{"compound": "gas-phase reaction [Lu(NMe2)3]2 → 2 Lu(NMe2)3", "method": "a collision-limit estimate on r2SCAN-D4//PBE0-D3(BJ)", "remark": "not checked against measurements", "log10(k∞,max/s⁻¹) at 200 °C": -10.8, "log10(k∞,max/s⁻¹) at 300 °C": -5.5, "log10(k∞,max/s⁻¹) at 400 °C": -1.8}
{"compound": "the gas-phase reaction AlH2(CH2CHCH2) → AlH(CH2CHCH2) + H", "method": "r2SCAN-D4//PBE0-D3(BJ)", "remark": "not checked against measurements", "heat of reaction, ΔH, at 298 K [kJ/mol]": 321.0}
{"compound": "gas-phase dissociative electron attachment e⁻ + MoCp2(NH2) → MoCp2⁻ + NH2", "method": "PBE0-D3(BJ)//ωB97X-D3(BJ)", "remark": "not checked against measurements", "Eth (thermochemical, 0 K) [eV]": 1.76}
{"compound": "a-InGaZnO4 cooled at a rate of 3 × 10¹² K/s", "system": "O atom (bonded to 1 In and 2 Ga; 3.60 Å from the defect) at an O vacancy (charge +2; the missing O was bonded to 2 Ga and 2 Zn; nearest metals Ga at 2.1 Å, Zn at 2.2 Å, Zn at 2.3 Å, Ga at 2.3 Å and In at 3.4 Å)", "method": "r2SCAN", "remark": "not checked against measurements; a learned potential made the glass; without the cell's charged background, about 0.2 eV higher per unit of positive charge; with the core hole its sign may differ", "initial-state O 1s core-level binding energy shift relative to the O average in the defect-free film [eV]": 0.43, "initial-state chemical shift of the O 1s XPS binding energy from the same atom's defect-free value [eV]": 0.12}
{"compound": "Si3N4 on polar GaN surfaces", "system": "N atom (bonded to 4 Ga at 1.94 to 1.97 Å; 5.9 Å into the GaN from the interface at the N face (000-1) of GaN) in a stack", "method": "r2SCAN ΔSCF on HSE06 geometries", "remark": "atoms' shifts narrowly missed their lab check; one small model of the interface", "N 1s chemical shift from the average binding energy in the bulk-like region of the GaN [eV]": 0.01}
{"compound": "amorphous 5:1:6 indium-gallium-zinc oxide", "system": "O atom (neighbours Zn at 2.05 Å (which has 4 O), In at 2.09 Å (5 O), In at 2.19 Å (4 O); 2.15 Å from the defect) at an O vacancy (charge +1; the missing O was bonded to 4 In; nearest metals In at 1.7 Å, In at 2.2 Å, In at 2.3 Å, In at 2.4 Å and Zn at 3.7 Å)", "method": "HSE06 on r2SCAN geometries", "remark": "a learned potential made the glass; it may ionize in a larger cell; this form is never the stable one in HSE06", "s-orbital spin population in the atom's PAW sphere [electrons]": 0.011, "on-site p spin magnetisation within the PAW radius [electrons]": 0.053}
{"compound": "Si(111) with one H on each top Si atom", "system": "etch step (*Si)3SiBr + Br(g) → (*Si)2SiBr2 + *Si• (Br• breaking the Si-Si back bond), 1.15 nm² surface cell", "method": "r2SCAN+rVV10", "remark": "not checked against measurements; its electronic state is in doubt; without the halogen atom's spin-orbit coupling", "reaction energy referenced to the separated reactants [eV]": -0.46}
{"compound": "Re substituted at the W position in non-crystalline W2N", "system": "unweighted average over sites", "method": "PBEsol on r2SCAN geometries", "remark": "not checked against measurements; a learned potential made the glass", "E_sub with μ_Re and μ_W set to the bulk elements [eV]": 0.04}
{"compound": "Ga vacancy with added H near the interface of amorphous SiO2 on amorphous InGaZnO4 (model 2)", "system": "d_int = 2.4 Å (in a-InGaZnO4, from interface #1)", "method": "HSE06", "remark": "one site in one model", "net spin polarization N↑ − N↓ in charge state -2 [μB]": 0.00, "shortest interatomic distance from the H atom to a bonded neighbour, O, charge state -2 [Å]": 0.969, "intrinsic atomic orbital charge, H atom, q = -2 [e]": 0.40}
{"compound": "rutile TiO2", "space_group": "P42/mnm", "system": "In on Ti's site", "method": "DD-RSH-CAM", "shortest In–O separation, defect charge +1 [Å]": 2.00, "distance of the In atom from the lattice site, charge +1 [Å]": 0.32, "shortest In–O separation, defect charge 0 [Å]": 2.09, "distance of the In atom from the lattice site, charge 0 [Å]": 0.09, "shortest In–O separation, defect charge -1 [Å]": 2.11, "distance of the In atom from the lattice site, charge -1 [Å]": 0.01}
{"compound": "the gas-phase reaction SiMeCl3 + H2O → SiMeCl2(OH) + HCl", "method": "transition-state theory on PBE0-D3(BJ)", "remark": "not checked against measurements; the barrier from the reactants' complex may be much higher", "log10 of the reaction frequency per molecule (s⁻¹) in 100 Pa of co-reactant at 200 °C": -5.6, "log10 of the reaction frequency per molecule (s⁻¹) in 100 Pa of co-reactant at 300 °C": -4.2, "log10 of the reaction frequency per molecule (s⁻¹) in 100 Pa of co-reactant at 400 °C": -3.2}
{"compound": "organosilica glass (SiCOH) with equimolar CH3 and Si (model composition Si22C22O33H66)", "system": "one Ne atom, min.-energy site, 1 cell, d(center–nearest atom) = 2.37 Å in pristine glass, min. contact d(Ne···H) = 2.54 Å", "method": "PBE0-D3(BJ) on r2SCAN+rVV10 geometries", "remark": "not checked against measurements; the glass is a bond-switching model", "incorporation energy relative to the isolated gas species (negative if bound) [eV]": -0.06}